Formula; Space group; Case; Theory; Result
Ta2Ru2RhCo3; C2/m; -; DFT-PBEsol; "electronic density of states near the Fermi level (within about 0.2 eV) 0.995 states/eV per atom; modulus of rigidity (Hill average) 141.1 GPa; E_VRH 363.2 GPa; Voigt-Reuss-Hill Poisson ratio ν_VRH 0.287; polycrystalline longitudinal sound velocity 5.936 km s⁻¹; polycrystalline shear wave velocity 3.246 km s⁻¹"
Cu2MgSiSeTe3; Cm, no. 8; +2.25% biaxial strain in the (001) plane, other dimensions held; PET-MAD-S 1.6 (machine-learned potential); "E_strain 9.631 meV/atom; average in-plane stress (tensile positive) 2.487 GPa"
Hf4CN2; I-4m2, no. 119; -; r2SCAN+D3(BJ)-ATM+SOC; atomic volume 13 Å³ per atom
Co3Fe2Ge; P-3m1, no. 164; -1% uniaxial strain along [0001]; DFT (r2SCAN); calculated band-gap energy 0.0 eV
AlGa2BSb4; P3m1, no. 156; +2% biaxial strain in the (0001) plane, other dimensions held; DFT (r2SCAN); calculated band-gap energy 0.0 eV
Sc2PN; P4/mmm, no. 123; at 4.5 GPa; HSE12; electronic density of states near the Fermi level (within about 0.2 eV) 0.030 states/eV per atom
CuAuV2; P4/mmm, no. 123; -; r2SCAN+SOC; atomic volume 14 Å³ per atom
Zr2NbC; Cmcm, no. 63; +3% biaxial strain in the (010) plane; PET-OMat-S (machine-learned potential); min. optical phonon freq. at Γ (imag. as negative) -96.34 cm-1